First-principles data

With r2SCAN+rVV10, we obtain for SnH2F2 (space group P2_1) a minimum H–H interatomic distance of 0.75 Å and a shortest Sn–F distance of 2.06 Å.
With r2SCAN meta-GGA, we obtain for ZnAuO2 (space group R-3m) a shortest Au–O distance of 1.98 Å and a shortest Zn–O distance of 2.05 Å.
With r2SCAN+rVV10, we obtain for the strontium cerium mercury sulfide Sr2CeHgS5 (space group Cmc2_1) a shortest Hg–S distance of 2.42 Å, a shortest Ce–S distance of 2.66 Å and a shortest Sr–S distance of 3.00 Å.
With r2SCAN meta-GGA, we obtain for the neptunium cobalt germanide NpCoGe (space group P-1) a shortest Co–Ge distance of 2.46 Å and a shortest Np–Co distance of 2.88 Å.
Calculations on C16H16N2O4 (space group P-1) with r2SCAN+rVV10 yield a shortest H–N distance of 1.01 Å, a shortest H–O distance of 1.02 Å, a shortest C–H distance of 1.08 Å, a shortest C–O distance of 1.26 Å and a minimum C–C interatomic distance of 1.38 Å.
Calculations on intermetallic Ca2Zn5Sn (space group Cmcm) with r2SCAN meta-GGA yield a minimum Zn–Zn interatomic distance of 2.52 Å, a shortest Zn–Sn distance of 2.67 Å and a shortest Ca–Zn distance of 3.08 Å.
Calculations on the neodymium palladium antimonide Nd3Pd6Sb5 (space group Pmmn) with r2SCAN meta-GGA yield a shortest Pd–Sb distance of 2.62 Å, a minimum Pd–Pd interatomic distance of 2.77 Å, a shortest Nd–Sb distance of 3.30 Å and a shortest Nd–Pd distance of 3.31 Å.
Calculations on NiPt3B (space group R-3m) with r2SCAN meta-GGA yield a shortest Pt–B distance of 2.14 Å and a minimum Ni–Ni interatomic distance of 2.75 Å.
Calculations on intermetallic Rh4Zn3In (space group R-3m) with r2SCAN meta-GGA yield a shortest Rh–Zn distance of 2.56 Å and a shortest Rh–In distance of 2.66 Å.
Calculations on RbY(SeO4)2 (space group P-3) with r2SCAN meta-GGA yield a shortest Se–O distance of 1.61 Å, a shortest Y–O distance of 2.24 Å and a shortest Rb–O distance of 3.18 Å.
With r2SCAN meta-GGA, we obtain for MgAl2Ge2 (space group P-3m1) a shortest Al–Ge distance of 2.51 Å and a shortest Mg–Ge distance of 2.88 Å.
Calculations on ordered BaGa0.5Al3.5 (space group P-4m2) with r2SCAN meta-GGA yield a minimum Al–Al interatomic distance of 2.70 Å, a shortest Ga–Al distance of 2.70 Å and a shortest Ba–Al distance of 3.50 Å.
With r2SCAN+rVV10, we obtain for the rubidium rhodium chloride Rb3RhCl7 (space group P4/mbm) a shortest Rh–Cl distance of 2.30 Å and a shortest Rb–Cl distance of 3.27 Å.
With r2SCAN+U, we obtain for the potassium cerium indium bromide KCe2InBr8 (space group P2/m) a shortest Ce–Br distance of 2.86 Å, a shortest In–Br distance of 3.21 Å and a shortest K–Br distance of 3.22 Å.
Calculations on the potassium thallium silver chloride KTlAg2Cl6 (space group R3) with r2SCAN+rVV10 yield a shortest Tl–Cl distance of 2.62 Å, a shortest Ag–Cl distance of 2.67 Å and a shortest K–Cl distance of 2.99 Å.
Calculations on intermetallic Sc3Ir2Ga3 (space group P-62m) with r2SCAN meta-GGA yield a shortest Sc–Ir distance of 2.70 Å and a shortest Ir–Ga distance of 2.74 Å.